Within HSE06 on r²SCAN geometries, a Zn atom (bonded to 4 O; 3.89 Å from the defect) at interstitial H (charge +1; as a hydroxyl; nearest metals In at 2.3 Å, Zn at 2.5 Å, In at 2.6 Å, Zn at 3.0 Å and In at 3.1 Å) in amorphous In-Ga-Zn oxide (In:Ga:Zn = 2:1:3) (remark: such values missed their lab check; a learned potential made the glass) is found to have a ⁶⁷Zn quadrupole coupling C_Q (eQV_zz/h) of -25.2 MHz. Within RPBE//rev-vdW-DF2, the reaction RhCp(CO)2* + O* → Rh(cyclo[CCHCHCHCH])(CO)2* + OH* on Rh(211) (remark: this method puts whole depositions too far uphill; a bond is so stretched that an adsorbate may be little more than its pieces) is found to have a ΔE_rxn (species adsorbed separately) of 0.17 eV. the Si–O bond-breaking reaction of water with Si(OSiH3)(OH)2-OSiH3 (a cluster mimicking SiO2) promoted by H2PO4⁻(aq) (3 further explicit waters, etchant at 1 mol/L, associative path) was studied in PBE0-D3(BJ)/SMD//B3LYP-D4 (remark: this method missed its lab check; in ωB97M-V/SMD it lies below a neighboring minimum, so is no barrier from that side), where its TS2 free energy referenced to the free reactants (H-transfer step, T = 25 °C) equals 51.8 kJ/mol. the Al vacancy on Al-terminated L10 TiAl(100) (ideal cut, lowest-energy termination) was studied in RPBE (remark: not checked against measurements; uses lower magnetic states in which it wasn't relaxed), where its E_f,eff (300 °C, stoichiometric bulk reference) equals 0.86 eV.